{"compound": "lithium hexafluorohafnate", "space_group": "No. 162", "system": "europium at the lithium position", "method": "r2SCAN with HSE06 band edges", "zero-phonon energy for hole capture at a centre of charge +1 [eV]": 4.98, "dFC (hole capture, initial charge state +1) [eV]": 1.45, "avg. phonon energy (h⁺ capture at q = +1) [meV]": 59, "Huang–Rhys factor S (lower bound, hole capture, q = +1)": 24.8, "classical barrier height Eb for nonradiative h⁺ capture at q = +1 [eV]": 2.13, "emission maximum assuming radiative hole capture by a center of charge +1 [eV]": 3.52}
{"compound": "diamond cubic Si", "space_group": "Fd-3m", "system": "Te on Si's site next to a vacancy of Si", "method": "HSE06", "remark": "at or just beyond a band edge in HSE06", "transition level ε(2+/1+) measured from the VBM [eV]": -0.03, "transition level ε(2+/1+) measured down from the CBM [eV]": 1.17}
{"compound": "Mg2CdSe3", "space_group": "Cc", "system": "neutral Cd vacancy, Cd-rich", "method": "r2SCAN+rVV10", "total magnetic moment change ΔM [Bohr magnetons]": 0.0}
{"compound": "AgBiP₂S₆", "space_group": "No. 2", "system": "fluorine at the sulfur position, site 2i at 0.18 0.82 0.08, in the growth that favours it most", "method": "r2SCAN+rVV10 with HSE06 band edges", "formation energy (charge +3, Fermi level at VBM) [eV]": -0.24, "formation energy (charge +1, Fermi level at VBM) [eV]": -0.40, "formation energy (charge -1, Fermi level at VBM) [eV]": 2.58}
{"compound": "Ba3NiSb2O9", "space_group": "P63/mmc", "system": "(10-11) surface, ending in BaO over half a plane of Ni and BaO, from the bulk band edges", "method": "r2SCAN+U", "ionisation energy [eV]": 4.76}
{"compound": "CuS₃Ta", "space_group": "No. 62", "system": "(001) facet, terminated by 2 S over Ta, from the bulk band edges", "method": "r²SCAN", "ionisation energy [eV]": 5.77}
{"compound": "strontium scandate", "space_group": "No. 62", "system": "zirconium at the scandium position, site 4c at 0.08 0.25 0.89, in the growth that favours it most", "method": "r2SCAN with HSE06 band edges", "remark": "further charges may be stable", "formation energy (charge +1, Fermi level at VBM) [eV]": -4.00}
{"compound": "HfO2", "space_group": "Pca21", "system": "vacancy of O next to interstitial H", "method": "HSE06", "remark": "the atom fills the vacancy", "binding energy of the complex for Vac_O× + Hᵢ• ⇌ (Vac_O-Hᵢ)• (positive if bound) [eV]": 2.70}
{"compound": "BaO₆RhRu", "space_group": "No. 149", "system": "(101̄0) facet, terminated by BaO₂ over Ru", "method": "r²SCAN", "workfunction [eV]": 3.50}
{"compound": "Br₂FPu", "space_group": "No. 194", "method": "HSE06", "calculated monolayer band gap [eV]": 3.30}
{"compound": "AcBi₃S₆", "space_group": "No. 11", "system": "lead at the bismuth position, site 2e at 0.06 0.25 0.16, in the growth that favours it most", "method": "r2SCAN+rVV10 with HSE06 band edges", "midgap formation energy [eV]": 0.31}
{"compound": "As₅Cs₃O₉", "space_group": "No. 157", "system": "(112̄0) facet, terminated by 2 Cs over 2 O, from the bulk band edges", "method": "r²SCAN", "E_vac − E_CBM [eV]": 0.61}
{"compound": "rhombohedral silver bismuth diselenide", "system": "(101̄1) facet, terminated by a half layer of Ag over Se, from the bulk band edges", "method": "HSE06", "E_vac − E_CBM [eV]": 4.54}
{"compound": "ordered ZnSe₀.₇₅S₀.₂₅", "space_group": "No. 215", "system": "fluorine at the sulfur position", "method": "HSE06", "transition level ε(1+/1−) measured from the VBM [eV]": 2.22, "transition level ε(1+/1−) measured down from the CBM [eV]": 0.37}
{"compound": "AsInS₃", "space_group": "No. 62", "system": "antisite arsenic on the indium sublattice, in the growth that favours it most", "method": "r2SCAN+rVV10 with HSE06 band edges", "remark": "further charges may be stable", "formation energy (charge +2, Fermi level at VBM) [eV]": -0.84, "formation energy (charge +1, Fermi level at VBM) [eV]": -0.58, "formation energy (charge 0, Fermi level at VBM) [eV]": -0.02}
{"compound": "ordered Ba₀.₅Sr₀.₂₅Ca₀.₂₅Se", "space_group": "No. 10", "system": "(111) facet, terminated by Ba₂SrCaSe₄ over Ba₂SrCaSe₄, from the bulk band edges", "method": "HSE06", "E_vac − E_CBM [eV]": 2.15}